Computed values

1. AlSrGe in P-6m2, no. 187, (11-20)-oriented surface, slab thickness = 10.8 Å: PET-MAD-S 1.6 (machine-learned potential) γ_surf 0.9 J m-2
2. wurtzite AlN in P63mc, (10-10) surface, 13.5 Å film: LDA (remark: doubtful: it includes the strain energy of another functional's geometry) γ_surf 2.4 J m-2
3. Zn2Cd2MgTe5 in Imm2, no. 44, (0 1 0)-oriented surface, slab thickness = 4.5 Å: r²SCAN (remark: doubtful: it includes the strain energy of another functional's geometry) γ_surf 0.3 J m-2
4. VNiTe4 in P21/m, no. 11, (0 1 0)-oriented surface, slab thickness = 5.4 Å: GGA-PBE (remark: doubtful: it includes the strain energy of another functional's geometry) γ_surf 0.4 J m-2
5. CoF3 in R-3c, no. 167, (10-10)-oriented surface, slab thickness = 7.4 Å: PBE+U (remark: not the ground state; doubtful: it includes the strain energy of another functional's geometry) γ_surf 0.1 J m-2
6. HfZrC2 in R-3m, (10-10) surface, 5.7 Å film: GGA-PBEsol γ_surf 4.0 J m-2
7. SiGeC2 in P4/mmm, no. 123, (1 1 0)-oriented surface, slab thickness = 4.2 Å: GGA-PBEsol (remark: doubtful: it includes the strain energy of another functional's geometry) γ_surf 1.2 J m-2
8. MgZrRuIn in P4mm, (110) surface, 9.3 Å film: optB88-vdW (remark: doubtful: it includes the strain energy of another functional's geometry) γ_surf 1.5 J m-2
9. γ-SnF2, (0 0 1)-oriented surface, slab thickness = 6.1 Å: PET-MAD-S 1.6 (machine-learned potential) γ_surf 0.5 J m-2
10. Zn5SSe2Te2 in R3m, no. 160, (11-20)-oriented surface, slab thickness = 6.2 Å: SevenNet-0 (machine-learned potential) γ_surf 0.2 J m-2
11. cubic AlSb, (1 1 0)-oriented surface, slab thickness = 19.8 Å: r²SCAN (remark: doubtful: it includes the strain energy of another functional's geometry) γ_surf 0.7 J m-2
12. LiSbSe2 in Cm, (010) surface, 11.4 Å film: GGA-PBE γ_surf 0.1 J m-2